Calculated properties

Formula; Space group; Method; Computed onset above band gap [eV]; Onset of direct absorption at 10 per μm [eV]; Direct absorption at 589 nm [per μm]; Efficiency of an ideal solar cell 0.5 μm thick by direct absorption [%]
Bi14O34S5; C2; r²SCAN shifted to the HSE06 gap + SOC; 0.10; 4.26; 8.3; 25.3
Hf2Pd2AlSb; I-42d; r²SCAN shifted to the HSE06 gap; 0.31; 1.57; 37; 18.0
Ga2Te5; Cmc21; r²SCAN+rVV10 shifted to the HSE06 gap; 0.12; 1.67; 23; 29.5
BaO7P2Pt; Pnma; r²SCAN shifted to the HSE06 gap; 1.99; 4.60; 0.00; 0.4